Simulation summary

| Formula | Theory | Remark | Result |
|---|---|---|---|
| crystal of MoTe$_2$ with niobium doping of 10^20.35 per cm³, thermally annealed at 675 °C following 800 °C growth at anion share 0.6 under hydrogen at 10^−4 bar | Our DFT code (r2SCAN) | - | log10 of the free hole concentration p in cm⁻³ 20.35; acceptor ionisation energy 0.0649 eV; log10 of the solubility limit in cm⁻³ 21.07; solute supersaturation Δμ -0.329 eV |
| crystal of GaSe with phosphorus doping of 10^20.5 per cm³, thermally annealed at 500 °C following 500 °C growth at anion share 1 under hydrogen at 10^0 bar | Our DFT code (r2SCAN) | - | log10 of the free hole concentration p in cm⁻³ 20.07; solute supersaturation Δμ 0.517 eV |
| 1100 °C-grown WSe$_2$ + 40% MoSe$_2$ alloy (anion share 0.6, Nb dopant at 10^19.47 atoms/cm³) | VASP (PBEsol) | - | log10 of the free hole concentration p in cm⁻³ 19.17; log10 of the solubility limit in cm⁻³ 21.21; solute supersaturation Δμ -0.980 eV |
| magnesium-doped CuAlO$_2$ containing 50 mol% CuGaO$_2$, with a dopant concentration of 10^19.9 cm⁻³, after growth in 10^−2 bar of hydrogen at 1100 °C, copper share 1 and anion share 0.6 followed by annealing at 600 °C | Our DFT code (r2SCAN) | hydrogen from H2 or its compound with the anion, whichever gives it the lower chemical potential | log10 of the free hole concentration p in cm⁻³ 19.72; acceptor ionisation energy 0.497 eV; decimal logarithm of the compensation charge density in cm⁻³ 14.68 |
| 575 °C-annealed BP with a BAs content of 40% and silicon doping of 10^17.65 cm⁻³ (growth conditions: 900 °C, anion share 0, 10^−3 bar hydrogen) | VASP (PBEsol with hybrid band edges) | - | log10 of the free hole concentration p in cm⁻³ 17.51; log10 of the solubility limit in cm⁻³ 18.67; solute supersaturation Δμ -0.454 eV |
| 350 °C-grown CuBr + 30% CuI alloy (anion share 0.7, Li dopant at 10^16 atoms/cm³) | VASP (PBEsol with hybrid band edges) | - | log10 of the free hole concentration p in cm⁻³ 17.22; acceptor ionisation energy 0.212 eV; decimal logarithm of the compensation charge density in cm⁻³ 19.14; solute supersaturation Δμ -0.727 eV |
| 4H polytype of SiC containing 10^17.7 Al dopant atoms/cm³ after growth at 1800 °C with anion share 0 | Our DFT code (r2SCAN) | - | log10 of the free hole concentration p in cm⁻³ 17.24; decimal logarithm of the compensation charge density in cm⁻³ 13.45; log10 of the solubility limit in cm⁻³ 20.08; solute supersaturation Δμ -1.53 eV |
| ZnTe, doped with 10^18.3 cm⁻³ Li, grown at 1000 °C with anion share 0.2 | Our DFT code (r2SCAN) | - | log10 of the free hole concentration p in cm⁻³ 18.30; decimal logarithm of the compensation charge density in cm⁻³ 16.07; log10 of the solubility limit in cm⁻³ 20.57; solute supersaturation Δμ -0.689 eV |